Simulation summary

We ran r2SCAN+rVV10 on rhombohedral NaCrSe2 [R-3m, No. 166] (face: (0 0 1), rich: Se) and found that its (001) surface energy γ for the lowest-energy termination at the selenium-rich limit is 0.59 J/m² and its work function Φ of the lowest-energy (001) surface termination at the Se-rich limit is 6.17 eV.